Calculated properties

Crystal	Space group	Functional	Conduction-band effective mass [m₀]	experimental value
19H-SiC	-	DFT (r2SCAN)	0.48	SiC (phase not stated): electron mass = 0.6 m_e (mean value)
La3B2N5	P21/c	DFT (r2SCAN)	1.10	-